Computed values

Crystal & Space group & Functional & Result & measured \\
\hline
La2RuIrB2N2 & P-4m2 & r2SCAN & shear elastic modulus 71.1 GPa; Young's modulus 189 GPa; Poisson's ratio ν 0.33; volumetric mass density 9.12 g/cm3; bulk modulus (K) 185 GPa; elastic anisotropy (universal index) 0.41 & - \\
Pd4PtSb2 & P4/mmm & r2SCAN & maximum ρλ over the transport axes 13.0 ×10⁻¹⁶ Ω m² & - \\
zinc-blende CdO & - & r2SCAN & bulk-to-shear modulus ratio 6.93; P-wave velocity V_P 4.43 km/s; transverse acoustic velocity 1.54 km/s; average elastic wave velocity v_m 1.75 km/s; Debye temp. 205 K; lower limit of lattice thermal conductivity 0.65 W m-1 K-1 & CdO (NaCl structure, Fm-3m): Debye temperature = 255 K (diffraction, neutral-atom scattering factors, X-ray Debye-Waller factors) \\
K2AmTe3O12 & R-3m & HSE06 & theoretical smallest valence-to-conduction band separation at the same k-point 3.25 eV & - \\